Calculated properties

| Crystal | Symmetry | Functional | Remark | Result |
|---|---|---|---|---|
| HfWSi4 | F222, #22 | MACE-MPA-0 (machine-learned potential) | - | volume 14.8 A^3/atom |
| ordered Sn0.25Ge0.75Se | P-1, #2 | PET-OMat-S (machine-learned potential) | doubtful: it includes the strain energy of another functional's geometry | formation energy per atom -0.27 eV/atom |